Calculated properties

Pt5Al(110) (P4/mmm, no. 123), 9.8 Å thick by MGGAC → work function φ 5.29 eV
Ca2ZnN2(100) (I4/mmm, no. 139), 7.1 Å thick by vdW-DF-cx → work function φ 2.78 eV
millerite (NiS) (R3m), (11-20) surface, 4.7 Å film by DFT-r2SCAN → work function φ 5.26 eV
Sc2Ge(001) (P4/nmm, no. 129), 14.8 Å thick by vdW-DF3-opt2 → work function φ 3.40 eV
SrRhAs(11-20) (P6_3/mmc, no. 194), 8.3 Å thick by DFT-PBEsol → work function φ 3.53 eV
Co3PtNi2, (001) film, about 10 Å thick, with Ru for the outermost Co by rev-vdW-DF2 → work function φ 5.16 eV
Pt3Au2Cu4(001) (C2/m, no. 12), 15.6 Å thick by DFT-r2SCAN → work function φ 5.11 eV
TaNiB(001) (Cmcm, no. 63), 9.1 Å thick by WC → work function φ 4.51 eV
Ti2Nb(001) (I4/mmm, no. 139), 13.1 Å thick by DFT-r2SCAN → work function φ 3.34 eV
Cu2Al (P-3m1), (10-10) surface, 14.2 Å film by HISS (remark: doubtful: the cells may differ in a second way, such as a distortion that only some of them made, so their differences needn't come from the stated change) → work function φ 4.29 eV
FePt2Au(11-20) (R-3m, no. 166), 8.3 Å thick by DFT-HSE06 → work function φ 4.68 eV
Y4Ag2InGa(11-20) (R-3m, no. 166), 12.8 Å thick by BEEF-vdW → work function φ 3.74 eV
AgNiS2(11-20) (P6_3/mmc, no. 194), 8.3 Å thick by SG4 → work function φ 5.02 eV
hexagonal ZrO(10-10), 7.6 Å thick by DFT-HSE06 → work function φ 3.46 eV
La4SbSe2S(110) (Imma, no. 74), 12.2 Å thick by DFT (LDA) → work function φ 3.05 eV
Ta2Rh2In, thin (001)-oriented layer, roughly 8 angstroms thick, using the ordered phase's crystallographic axes by DFT-HSE06 → work function φ 4.68 eV
TiAuAl, thin (11-20)-oriented layer, ≈11 Å thick, Al → Sn substitution at the outermost Al sites by DFT-PBEsol → work function φ 4.52 eV
Ti4Nb4Rh(110) (I4/mmm, no. 139), 13.6 Å thick by r²SCAN+D3(BJ) → work function φ 4.79 eV
LaIrAl2 (Cmcm), (001) surface, 14.6 Å film by DFT-PBEsol → work function φ 3.83 eV
Ca3Hf2TaN6 (C2/m), (100) surface, 13.9 Å film by DFT-r2SCAN → work function φ 1.68 eV
OsGa2(001) (Fddd, no. 70), 8.7 Å thick by LAK → work function φ 4.44 eV
YMnFeGe2(100) (I-4m2, no. 119), 7.8 Å thick by MS-B86bl → work function φ 3.86 eV
YFeGe2(11-20) (R-3m, no. 166), 6.0 Å thick by DFT-PBEsol (remark: not the ground state) → work function φ 4.13 eV
Zr2ZnAl, thin (100)-oriented layer, thickness ≈ 11 Å, indexed as {110} in the underlying tetragonal cell, Tl substituted for the outermost Al by DFT-r2SCAN → work function φ 3.90 eV